Computed values

HfSi4C5 (R3m)
functional: GGA-PBEsol
hole eff. mass (directional harmonic avg.): 0.772 m_e

HS (P63mc)
functional: PET-OMat-S (machine-learned potential)
remark: doubtful: it includes the strain energy of another functional's geometry
formation energy per atom: 0.32 eV/atom